Calculated properties

## Be–Ni pair (neutral atoms, isolated), lowest electronic state found, spin-unrestricted
scalar-relativistic r²SCAN results
twice the total spin projection (2S_z) at 0.1 Å: 2
twice the total spin projection (2S_z) at 0.125 Å: 2
twice the total spin projection (2S_z) at 0.15 Å: 2
twice the total spin projection (2S_z) at 0.2 Å: 2
twice the total spin projection (2S_z) at 0.25 Å: 2
twice the total spin projection (2S_z) at 0.3 Å: 2